{"compound": "Ce5Fe2B6", "space_group": "R-3m", "method": "DFT (r2SCAN)", "electrons per atom (filled shells, B 2p)": 2.4, "band centre from the Fermi level (filled shells, B 2p) [eV]": -4.53}